{"compound": "CuMn2V3(PO4)6", "space_group": "P1", "method": "r²SCAN+U", "Pugh ratio (K/G)": 2.82, "P-wave velocity VP [km s⁻¹]": 7.49, "transverse acoustic velocity [km s⁻¹]": 3.68, "Debye velocity [km s⁻¹]": 4.13, "TD [K]": 536, "glass limit of κ_lat [W/m·K]": 1.6}
{"compound": "TiNb14In", "space_group": "P4/mmm", "method": "r²SCAN", "remark": "metallic, and in good metals electrons carry most of the heat", "Pugh ratio (K/G)": 4.26, "P-wave velocity VP [km s⁻¹]": 5.10, "transverse acoustic velocity [km s⁻¹]": 2.16, "Debye velocity [km s⁻¹]": 2.44, "TD [K]": 276, "glass limit of κ_lat [W/m·K]": 0.76}
{"compound": "Ba2VOF6", "space_group": "Cc", "method": "r²SCAN+U", "Pugh ratio (K/G)": 2.10, "P-wave velocity VP [km s⁻¹]": 4.55, "transverse acoustic velocity [km s⁻¹]": 2.46, "Debye velocity [km s⁻¹]": 2.74, "TD [K]": 329, "glass limit of κ_lat [W/m·K]": 0.86}
{"compound": "FeNi3Zn2", "space_group": "P4/mmm", "method": "r²SCAN", "remark": "metallic, and in good metals electrons carry most of the heat", "Pugh ratio (K/G)": 2.81, "P-wave velocity VP [km s⁻¹]": 5.37, "transverse acoustic velocity [km s⁻¹]": 2.64, "Debye velocity [km s⁻¹]": 2.96, "TD [K]": 391, "glass limit of κ_lat [W/m·K]": 1.2}
{"compound": "SrCaPb", "space_group": "Pnma", "method": "r²SCAN", "Pugh ratio (K/G)": 1.47, "P-wave velocity VP [km s⁻¹]": 3.32, "transverse acoustic velocity [km s⁻¹]": 1.98, "Debye velocity [km s⁻¹]": 2.20, "TD [K]": 199, "glass limit of κ_lat [W/m·K]": 0.37}
{"compound": "gamma-Ag3SI", "method": "r²SCAN", "Pugh ratio (K/G)": 4.30, "P-wave velocity VP [km s⁻¹]": 3.02, "transverse acoustic velocity [km s⁻¹]": 1.27, "Debye velocity [km s⁻¹]": 1.44, "TD [K]": 149, "glass limit of κ_lat [W/m·K]": 0.38}
{"compound": "WRh2Pt6", "space_group": "P42/mnm", "method": "r²SCAN", "remark": "metallic, and in good metals electrons carry most of the heat", "Pugh ratio (K/G)": 2.52, "P-wave velocity VP [km s⁻¹]": 4.73, "transverse acoustic velocity [km s⁻¹]": 2.41, "Debye velocity [km s⁻¹]": 2.70, "TD [K]": 326, "glass limit of κ_lat [W/m·K]": 0.88}
{"compound": "LaMgPd2Al", "space_group": "P4/nmm", "method": "r²SCAN", "remark": "metallic, and in good metals electrons carry most of the heat", "Pugh ratio (K/G)": 4.23, "P-wave velocity VP [km s⁻¹]": 4.09, "transverse acoustic velocity [km s⁻¹]": 1.73, "Debye velocity [km s⁻¹]": 1.96, "TD [K]": 212, "glass limit of κ_lat [W/m·K]": 0.56}
{"compound": "CaVO3", "space_group": "P-1", "method": "r²SCAN+U", "Pugh ratio (K/G)": 2.33, "P-wave velocity VP [km s⁻¹]": 7.43, "transverse acoustic velocity [km s⁻¹]": 3.88, "Debye velocity [km s⁻¹]": 4.34, "TD [K]": 566, "glass limit of κ_lat [W/m·K]": 1.6, "experiment": "CaVO3 (Pnma): Debye temperature 368 K"}
{"compound": "Mg6RuGa2", "space_group": "P-62m", "method": "r²SCAN", "remark": "metallic, and in good metals electrons carry most of the heat", "Pugh ratio (K/G)": 1.60, "P-wave velocity VP [km s⁻¹]": 5.40, "transverse acoustic velocity [km s⁻¹]": 3.15, "Debye velocity [km s⁻¹]": 3.49, "TD [K]": 392, "glass limit of κ_lat [W/m·K]": 0.93}
{"compound": "YSc3Pt2", "space_group": "Pmc21", "method": "r²SCAN", "remark": "metallic, and in good metals electrons carry most of the heat", "Pugh ratio (K/G)": 3.44, "P-wave velocity VP [km s⁻¹]": 4.05, "transverse acoustic velocity [km s⁻¹]": 1.85, "Debye velocity [km s⁻¹]": 2.09, "TD [K]": 224, "glass limit of κ_lat [W/m·K]": 0.56}
{"compound": "VFeRuPt", "space_group": "Pmmm", "method": "r²SCAN", "remark": "metallic, and in good metals electrons carry most of the heat", "Pugh ratio (K/G)": 1.98, "P-wave velocity VP [km s⁻¹]": 5.37, "transverse acoustic velocity [km s⁻¹]": 2.95, "Debye velocity [km s⁻¹]": 3.28, "TD [K]": 409, "glass limit of κ_lat [W/m·K]": 1.1}